DFT results

compound & symmetry & theory & Se 4p orbital occupancy per atom & occupied Se 4p band centre relative to the VBM [eV] \\
\hline
Cd2TeSe & P3m1, no. 156 & r2SCAN+rVV10 & 5.2 & -2.48 \\